Formula; System; Method; Remark; zX,mid − (zM1 + zM2)/2 at s = 2.52 Å [angstrom]; zX,mid − (zM1 + zM2)/2 at s = 2.83 Å [angstrom]; zX,mid − (zM1 + zM2)/2 at s = 3.24 Å [angstrom]; zX,mid − (zM1 + zM2)/2 at s = 3.64 Å [angstrom]; zX,mid − (zM1 + zM2)/2 at s = 4 Å [angstrom]; zX,mid − (zM1 + zM2)/2 at s = 4.35 Å [angstrom]
monolayer of Ga2Se2Te adopting the α-In2Se3 structure, layer sequence Te–Ga–Se–Ga–Se from top to bottom; uniform polarization switching at frozen lattice from the bottom-fourfold, top-sixfold state, s is the path length over every atom, polar form with fourfold metal below; r2SCAN+rVV10; not checked against measurements; -0.03; -0.10; -0.17; -0.25; -0.32; -0.36